| Formula | Functional | Remark | Thermodynamic threshold energy at 0 K [eV] |
|---|---|---|---|
| the gas-phase dissociative ionization e⁻ + Hf(NMe2)3 → Hf(NMe2)2 + NMe2⁺ + 2 e⁻ | r²SCAN-D4//ωB97X-D3(BJ) | not checked against measurements; a ground state's spin is unsure; the ion is taken intact, though it has a lower isomer | 12.53 |